First-principles data

Crystal	Case	Method	Remark	Core-level O 1s binding energy (from the vacuum level of the adsorbate-free surface, calibrated to one measured line) [eV]	Core-level O 1s binding-energy shift (relative to the substrate's own line) [eV]
am-SiO$_2$ with a surface OH concentration of 4.1 per nm²	surface O atom (bonded to Si, and to Hf of the adsorbate; level with the adsorbate-free surface's top heavy atom) beside the adsorbed product of the step (O)2HfCl2* + H2O → (O)2HfCl(OH)* + HCl (earlier: HfCl4 binds at O-H and loses Cl as HCl, then the grafted group loses Cl as HCl to another O-H), coverage 0.69 per nm²	HSE06 ΔSCF on r2SCAN+rVV10 geometries	its lab check passed, but had no case like this; one small patch, and a learned potential made the glass; the surface is metastable, as it has a lower form; the product may have lower forms	537.35	-0.82